DFT results

DFT (PBE) run on B20 MnSi, -0.5% biaxial strain in the (001) plane finished: average DOS within approximately ±0.2 eV of the Fermi level = 0.625 states/eV per atom, degree of spin polarisation around EF = -45.39 %, largest local spin magnetic moment μ_spin = 0.997 μ_B [experiment: unstrained MnSi (cubic B20, P213): ordered moment = 0.4 μB (for Mn, helimagnetic ordered state)]
DFT (PBEsol) run on WC-type NbN (remark: doubtful: it includes the strain energy of another functional's geometry) finished: total energy with respect to the NaCl-type structure = -167.6 meV atom⁻¹
r2SCAN meta-GGA run on InAlPSb (R3m), +2% biaxial strain in the (0001) plane, other dimensions held finished: lowest ω_opt(Γ) (< 0 if imaginary) = 56.28 1/cm
r2SCAN meta-GGA run on Ba2ScNbO6 (Pmm2) finished: directional harmonic mean hole mass ⟨1/mh*⟩⁻¹ = 1.684 mₑ
r²SCAN+rVV10 run on MoTaSTe3 (P3m1), on the lattice of MoVSTe3 finished: calculated band gap = 0.0 eV
HSE06@PBE run on cristobalite-type BAsO4 (I-4), +1% biaxial strain in the (110) plane finished: calculated Eg^dir = 6.894 eV
PET-OMAD-S (machine-learned potential) run on SnWO5 (Pmn2_1) finished: highest zone-center phonon frequency of the computed cell = 958.2 1/cm
r2SCAN meta-GGA run on FeSi-type OsSi finished: compression modulus = 225 GPa
DFT (PBE) run on WMo4Re12Mn12 (I-43m) finished: largest local spin magnetic moment μ_spin = 0.000 μ_B
HSE06@PBE run on NaYSn2O6 (P4/mmm) finished: calculated Eg^dir = 4.057 eV
AM05 run on NaCuCl2 (P4/mmm) finished: formation energy from the elements = -0.9 eV per atom
LAK run on LaMnCo (Imma) (remark: doubtful: it includes the strain energy of another functional's geometry) finished: formation energy from the elements = 0.2 eV per atom